First-principles data

1. WO<sub>2</sub>Cl + GeH<sub>3</sub>Cl abstraction channel of the gas-phase WO<sub>2</sub>Cl<sub>2</sub> + GeH<sub>3</sub> reaction: transition-state theory with Eckart tunneling on r2SCAN-D4//ωB97X-D3(BJ) (remark: not checked against measurements; strong spin-orbit coupling is left out) log10 of the rate constant in cm³ molecule⁻¹ s⁻¹ (100 °C, high-pressure limit) -16.7, log10 of the rate constant in cm³ molecule⁻¹ s⁻¹ (200 °C, high-pressure limit) -15.9, log10 of the rate constant in cm³ molecule⁻¹ s⁻¹ (300 °C, high-pressure limit) -15.5, log10 of the rate constant in cm³ molecule⁻¹ s⁻¹ (400 °C, high-pressure limit) -15.1
2. gas-phase reaction W(OH)2Br3 + H2O → W(OH)3Br2 + HBr: transition-state theory with Eckart tunneling on PBE0-D3(BJ)//ωB97X-D3(BJ) (remark: the same calculation in ωB97M-V missed its lab check on rates; strong spin-orbit coupling is left out) log10 of the rate constant in cm³ molecule⁻¹ s⁻¹ (100 °C, high-pressure limit) -15.9, log10 of the rate constant in cm³ molecule⁻¹ s⁻¹ (200 °C, high-pressure limit) -15.4, log10 of the rate constant in cm³ molecule⁻¹ s⁻¹ (300 °C, high-pressure limit) -15.1, log10 of the rate constant in cm³ molecule⁻¹ s⁻¹ (400 °C, high-pressure limit) -14.8
3. gas-phase formation of MoO(CH<sub>3</sub>)<sub>4</sub> and Al(CH<sub>3</sub>)<sub>2</sub>Cl from MoO(CH<sub>3</sub>)<sub>3</sub>Cl and Al(CH<sub>3</sub>)<sub>3</sub> via ligand exchange: transition-state theory with Eckart tunneling on PW6B95-D3(BJ)//ωB97X-D3(BJ) (remark: not checked against measurements; a lower saddle may exist; overstated, as the saddle lies below the reactants) log10 of the rate constant in cm³ molecule⁻¹ s⁻¹ (100 °C, high-pressure limit) -12.1, log10 of the rate constant in cm³ molecule⁻¹ s⁻¹ (200 °C, high-pressure limit) -12.8, log10 of the rate constant in cm³ molecule⁻¹ s⁻¹ (300 °C, high-pressure limit) -13.2, log10 of the rate constant in cm³ molecule⁻¹ s⁻¹ (400 °C, high-pressure limit) -13.5
4. the gas-phase protolysis VOCl3 + CH3CH(CH3)OH → VO(CH3CH(CH3)O)Cl2 + HCl: transition-state theory with Eckart tunneling on r2SCAN-D4//ωB97X-D3(BJ) (remark: the same calculation in ωB97M-V missed its lab check on rates) log10 of the rate constant in cm³ molecule⁻¹ s⁻¹ (100 °C, high-pressure limit) -17.4, log10 of the rate constant in cm³ molecule⁻¹ s⁻¹ (200 °C, high-pressure limit) -17.0, log10 of the rate constant in cm³ molecule⁻¹ s⁻¹ (300 °C, high-pressure limit) -16.7, log10 of the rate constant in cm³ molecule⁻¹ s⁻¹ (400 °C, high-pressure limit) -16.4